Computed values

* Cd1 O1 (space group Fm-3m, No. 225): TPSS (remark: doubtful) electronic DOS in a window of about ±0.2 eV centered on the Fermi energy 0.041 states/eV per atom
* B20 PtAl: r2SCAN meta-GGA (remark: doubtful) electronic DOS in a window of about ±0.2 eV centered on the Fermi energy 0.157 states/eV per atom